Computed values

| Formula | System | Method | Remark | Result |
|---|---|---|---|---|
| hydrogen-terminated Ge(001) 2×1 surface | band of the antisymmetric Ge-H stretch of GeH2 bonded to two Ge (2 modes per cell) at the reacting site before the step H* + H* → H2(g) (with both atoms from the first of two neighbouring top atoms that aren't dimerised (GeH-H and GeH-H); each site atom also has an outer H), cell area 2.6 nm² | r2SCAN+rVV10 | - | mean bond distance of the stretching bonds 1.535 Å; Cartesian interatomic force constant along the bond 15.4 eV/Å² |
| otherwise H-covered Si(001)-2×1 | band of the antisymmetric Si-H stretch of SiH3 bonded to Ge (2 modes per cell) at the reacting site after the step Si2H6(g) → SiH3* + SiH3* (at neighbouring atoms of two dimers in one row (bare Si and bare Ge)), 2.4 nm² cell | DFT (PBEsol) | the product may have lower forms | mean bond distance of the stretching bonds 1.499 Å |
| a-SiO2 (4.1 OH/nm²) | band of the antisymmetric C-H stretch of CH3 bonded to N (the lower in wavenumber of 2 such; one mode per cell) at the reacting site after the step O-H* + SiMe3(NMe2) → O-SiMe2(NMe2)* + CH4, cell area 1.5 nm² | DFT (PBEsol) | one small patch, and a learned potential made the glass; the product may have lower forms | mean bond distance of the stretching bonds 1.105 Å |
| β-Si3N4(0001) with 6.0 NH2/nm² and 6.0 NH/nm² | band of the antisymmetric Si-N stretch of NH bonded to two Si (mixed with the rock of NH2 bonded to Si; one mode per cell) at the reacting site after the step N-H* + Hf(NEtMe)4 → N-Hf(NEtMe)3* + HNEtMe, cell area 1.5 nm² | rev-vdW-DF2 | the product may have lower forms | mean bond distance of the stretching bonds 1.716 Å |
| hydroxylated monoclinic HfO2(-111), with 2.3 terminal OH and 2.3 bridging OH per nm² | band of the O-H stretch of hydrogen-bonded OH bonded to two Hf and Mo (one mode per cell) at the reacting site after the step Mo(CO)6 → Mo(CO)5* + CO, 1.3 nm² cell | rev-vdW-DF2 | the product may have lower forms | mean bond distance of the stretching bonds 1.036 Å |
| Ru(0001) with no preadsorbed species | band of the Mo-Cl stretch of Cl bonded to Mo and Ru (mixed with the Ru-Cl stretch of Cl bonded to Mo and Ru; one mode per cell) at the reacting site after the step MoO2Cl2 → MoOCl2* + O*, cell area 1.0 nm² | r2SCAN+rVV10 | the product may have lower forms | mean bond distance of the stretching bonds 2.388 Å; Cartesian interatomic force constant along the bond 7.2 eV/Å²; relative contribution of the named vibration to the band 60 % |
| clean Si0.5Ge0.5(001)-2×1 | band of the Si-H stretch of SiH bonded to two Ge and Si (one mode per cell) at the reacting site after the step GeH4(g) → GeH3* + H* (at the two atoms of one dimer (bare Si and bare Si)), cell area 2.5 nm² | DFT (PBEsol) | the product may have lower forms | mean bond distance of the stretching bonds 1.508 Å |
| clean AlAs(110) | band of the Al-As stretch of AsH bonded to Al and C (mixed with the motion of the slab's own bonds; one mode per cell) at the reacting site after the step AsH2C(CH3)3(g) → AsHC(CH3)3* + H* (at two bonded surface atoms (bare Al and bare As)), cell area 1.4 nm² | DFT (PBEsol) | the product may have lower forms | mean bond distance of the stretching bonds 2.470 Å |
| a-Al2O3 (7.2 OH/nm²) | band of the Al-O stretch of OH bonded to Al (mixed with the bend of OH bonded to Al; the 3rd highest in wavenumber of 3 such; one mode per cell), cell area 1.1 nm² | DFT (PBEsol) | one small patch, and a learned potential made the glass | mean bond distance of the stretching bonds 1.814 Å |
| GaN(0001), with three Cl for every four top Ga atoms | band of the Ga-Cl stretch of Cl bonded to Ga (mixed with the motion of the slab's own bonds; 3 modes per cell), cell area 1.0 nm² | r2SCAN+rVV10 | the slab has an unscreened polarization field | mean bond distance of the stretching bonds 2.173 Å; Cartesian interatomic force constant along the bond 10.9 eV/Å² |